DFT results

| crystal | space group | case | functional | remark | result |
|---|---|---|---|---|---|
| Ca2Ge3O8 | #12 | interstitial germanium, in the growth environment that most promotes this defect | r2SCAN with HSE06 band edges | further charges may be stable | formation energy with Fermi level at valence band top (charge +4) -7.61 eV; formation energy with Fermi level at valence band top (charge +2) -1.83 eV; formation energy with Fermi level at valence band top (charge +1) 1.65 eV; formation energy with Fermi level at valence band top (charge 0) 5.94 eV; formation energy with Fermi level at valence band top (charge -1) 10.09 eV; formation energy with Fermi level at valence band top (charge -2) 14.38 eV |
| monoclinic Ga2O3 | - | interstitial oxygen | PBE0 | - | metastable transition level above valence band (0/-1) 3.94 eV; metastable transition level above valence band (-1/-2) 3.43 eV |
| NaY(PO4)F | #12 | hydrogen interstitial defect, in the growth environment that most promotes this defect | r2SCAN with HSE06 band edges | - | formation energy with Fermi level at valence band top (charge +1) -2.05 eV; formation energy with Fermi level at valence band top (charge 0) 3.61 eV; formation energy with Fermi level at valence band top (charge -1) 7.42 eV |
| zinc-blende ZnTe | - | diffusion of zinc-site gallium via zinc vacancies, -1 charge state | HSE06 | this method missed its lab check | migration barrier (in all three dimensions) 1.69 eV |
| W0.641Sn0.359S2 | R3m | random alloy | r2SCAN+rVV10 | The semilocal gap was 0.05 eV narrower at other k-points than at the end members' valleys, so the gap is too wide by about that | formation energy -0.5 eV per atom |
| double perovskite Ca2FeOsO6(10-1) | - | top layer half a layer of O, then half a layer of O, O, Ca2FeOs, O, 2 O, 2 O and O, from the bulk band edges | HSE06 | - | electron affinity 3.6 eV |
| Zr3Ge0.75As0.25 | #86 | chemically disordered alloy | r2SCAN | - | volume 21 Å³ per atom |
| corundum-type Mg4Ta2O9 | - | interstitial magnesium, in the growth environment that most promotes this defect | r2SCAN with HSE06 band edges | further charges may be stable | formation energy with Fermi level in mid gap -0.66 eV |
| Ba2CuO3(101) | #71 | top layer Ba, then O | r2SCAN | The ionisation energy lies outside the usual range, so it may be wrong | empty surface states below conduction bottom 0.10 eV; tensile surface stress averaged over directions 1.2 N/m |
| double perovskite Ba2NiMoO6(100) | - | top layer half a layer of Ba, then O | r2SCAN+U | - | moment within spheres of topmost atoms (Ni) 1.65 μB |
| M'-GdTaO4(010) | - | top layer 2 O, then Gd, from the bulk band edges | r2SCAN | - | ionization potential 7.7 eV |
| RhTe6Br3(11-20) | #167 | top layer Br, then Te2Br2, from the bulk band edges | HSE06 | - | electron affinity 4.7 eV |
| charge-disproportionated CaFeO3(001) | - | top layer half a layer of O, then Fe | r2SCAN | - | work function 5.2 eV |
| Sr2Mg17(10-10) | #194 | top layer 2 Mg, then Sr2Mg2 and, on the other side, top layer 4 Mg, then SrMg6 | r2SCAN | - | mean surface energy 0.76 J/m²; mean tensile surface stress averaged over directions 0.3 N/m |
| Sr2Ca(PO4)2(0001) | #166 | top layer Sr, then 3 O, from the bulk band edges | HSE06 | - | ionization potential 5.1 eV |
| Dy2ZnS4 | #62 | dysprosium vacancy defect, Wyckoff 4c, x = 0.23, y = 0.25, z = 0.49, in the chemical potential limit that most favors the defect | r2SCAN with HSE06 band edges | - | formation energy with Fermi level in mid gap 2.02 eV |
| Cu4HfTe4(112) | #121 | top layer Hf, then Te, from the bulk band edges | HSE06 | - | ionization potential 4.2 eV |
| AgGa2AsSe2 | #119 | substitutional oxygen on the arsenic site, in the growth environment that most promotes this defect | r2SCAN+rVV10 with HSE06 band edges | - | formation energy with Fermi level in mid gap 2.08 eV |
| A15 Nb3Ga(110) | - | top layer half a layer of Ga, then Nb | r2SCAN | - | outer atoms move out from slab middle (Ga) -0.22 Å |
| CuAl0.5In0.5Se2 | I-42d | random alloy | r2SCAN | - | volume 23 Å³ per atom |
| Nb3S5(01-1) | #1 | top layer half a layer of Nb, then 5 S | r2SCAN | - | mean surface energy 0.70 J/m²; mean tensile surface stress averaged over directions 0.0 N/m |
| α-Si3N4 | P31c | interstitial As | DD-RSH-CAM | further charges may be stable | transition level above valence band (+3/+2) 1.15 eV; transition level below conduction band (+3/+2) 6.15 eV; transition level above valence band (+2/+1) 2.67 eV; transition level below conduction band (+2/+1) 4.62 eV; transition level above valence band (+1/0) 3.31 eV; transition level below conduction band (+1/0) 3.99 eV |
| Ag2ScInO4 | #164 | substitutional zirconium on the scandium site, equilibrated with the crystal's decomposition phases | r2SCAN with HSE06 band edges | - | formation energy with Fermi level at valence band top (charge +1) -0.68 eV; formation energy with Fermi level at valence band top (charge 0) 1.45 eV |
| Zn(NO3)2·2H2O(010) | #14 | top layer O, then O, N, H, half a layer of O, H and Zn, from the bulk band edges | HSE06 | - | ionization potential 8.5 eV |